Task: estimate the PBE+D3(BJ) result for LaYTe6 [Amm2, no. 38] ((001) biaxial strain, ε = +0.8%).
Answer: mean atomic volume 30.2 Å³/atom

Task: estimate the rigid-ion Morse (force field) result for TiSiO4 [F-43m, no. 216].
Answer: mean atomic volume 20.0 Å³/atom